Computed values

Q: What does GGA-PBEsol give for neutral V_O (site 1 of 6) in SnHf2GeO8 in Pmmm, no. 47 (24-atom supercell, referenced to the pure elements)?
A: The formation energy is 4.1 eV.

Task: estimate the HSE result for Sc_Zn in stannite ZnCu2SiTe4 (site fraction 1/5) (remark: doubtful).
Answer: substitution energy -0.5 eV

Task: estimate the GGA-PBEsol result for a neutral I vacancy (5-fold site) in Li2SnI4 in P-1 (35-atom cell, from the pure elements).
Answer: formation energy 2.4 eV

Q: What does HISS give for the (100) Ag2RhF8 surface in C2/m, no. 12 (9.6-Å-thick slab)?
A: The net magnetic moment is 0.3 μB per atom.

Q: What does HISS+SOC give for the (001) InLuO3 surface in Pnma, no. 62 (10.8-Å-thick slab) (remark: doubtful: it includes the strain energy of another functional's geometry)?
A: The surface energy is 1.6 J/m².

Task: estimate the HSE06+D3(BJ) result for MoW3S2Se4Te2 in P3m1, no. 156.
Answer: calculated gap between filled and empty levels 0.328 eV

Task: estimate the GGA-PBEsol result for K3MoO3F3 in R3.
Answer: elastic constant C13 23.96 GPa, elastic constant C33 37.81 GPa, elastic constant C44 18.41 GPa and Poisson's ratio (Hill average) 0.302

Q: What does r2SCAN+SOC give for As_P in Al3InN3P in P3m1, no. 156 (site fraction 1/4)?
A: The density of states within about 0.4 eV of the Fermi level is 0.067 states/eV per atom.

Q: What does r2SCAN+SOC give for a neutral Zr-on-Hf antisite in Hf2Zr3Sb3 in P63/mcm (32-atom cell)?
A: The density of states within about 0.4 eV of the Fermi level is 0.778 states/eV per atom.

Task: estimate the MS-B86bl result for PtSrSb in P-6m2, no. 187.
Answer: density of states within about 0.2 eV of the Fermi level 0.481 states/eV per atom and mean Fermi velocity 6.322 10⁵ m/s

Task: estimate the LDA result for neutral K_Au in Bi2AuK5 in R-3m, no. 166 (32-atom supercell, referenced to the pure elements) (remark: doubtful: it includes the strain energy of another functional's geometry).
Answer: formation energy 0.5 eV

Task: estimate the HSE result for a film with its surfaces parallel to the (010) planes of Al3CuRu2 (≈12-Å-thick layer, film plane {110} in the underlying cubic frame, outermost Ru exchanged for Co).
Answer: density of states within about 0.2 eV of the Fermi level 0.223 states/eV per atom, spin polarisation near the Fermi level 39.13 % and largest spin moment on one atom 1.760 μB